With LAK on r²SCAN geometries, we obtain for an O atom (bonded to 1 Ga and 3 Zn; 3.29 Å from the defect) at interstitial H (charge -1; as a hydroxyl; nearest metals Zn at 2.4 Å, Ga at 2.4 Å, Ga at 2.6 Å, Ga at 2.8 Å and Zn at 3.1 Å) in amorphous multicomponent oxide with In, Ga and Zn cations in a mole ratio of 1:3:6 (remark: such values missed their lab check; a learned potential made the glass; metals trap two of the electrons, and in HSE06 such forms are almost never as stable as charge +1) a C_Q (e²qQ/h) of ¹⁷O of 2.37 MHz.